DFT results

When an O atom (bonded to 2 In and 1 Ga; 3.08 Å from the defect) at an O vacancy holding one H (charge -1; as H on metal; the missing O was bonded to 2 In and 1 Ga; nearest metals Ga at 1.8 Å, In at 2.2 Å, Zn at 2.7 Å, Ga at 3.0 Å and In at 3.2 Å) in amorphous InGaZnO₄ with a low mass density of 4.75 g cm⁻³ is calculated with HSE06 on r²SCAN geometries (remark: such values missed their lab check; a learned potential made the glass; it may ionize in a larger cell; metals trap two of the electrons, and in HSE06 such forms are almost never as stable as charge +1), the ¹⁷O QCC (C_Q) is 5.50 MHz.